CuPt7Ca2P3 [I-4m2], H(i)^{×} defect, 26-atom cell, from the pure elements by r2SCAN+SOC (remark: doubtful: it includes the strain energy of another functional's geometry) → E_form 0.5 eV
TaV3Te8 [R-3m], sheet, 2 layers by PBEsol+DMFT → largest local d moment surviving at long times in the paramagnet 1.497 μB, maximum instantaneous local moment of a d shell 2.312 μB, QP mass enhancement 2.776
Al4SrBaO8 [P-31m], Ba(i)^{×} defect, 42-atom cell, from the pure elements by r2SCAN+D3(BJ)-ATM → E_form 6.0 eV
SnRh3 [Pm-3m], (111) surface, 6.8 Å film by SCAN+rVV10 → electronic density of states near the Fermi level (within about 0.2 eV) 0.756 states/eV per atom
Al8NiY2 [P4/mmm], Al(i)^{×} defect, 33-atom cell, from the pure elements by DFT (LDA) (remark: doubtful: it includes the strain energy of another functional's geometry) → E_form 0.9 eV
NbTaAl2O8 [Cm], N(O) defect (site 8 of 8), 4.17% N by DFT (PBEsol) → net spin magnetisation per cell 1 μB, maximum local spin moment 0.518 μB
Pt3SnS4Se4 [Cm], nanosheet, 1 layer by rVV10 → enthalpy of formation -0.3 eV/atom
Ga4Se3S [Pmc2_1], P(Se) defect (site 3 of 3), 1 in 12 by r2SCAN+D3(BJ) → cell length a 3.726 Å, unit-cell parameter b 6.450 Å, cell length c 15.67 Å, mean distance between the dopant and its 3 nearest neighbours 2.299 Å, relative change in volume per atom -1.391 %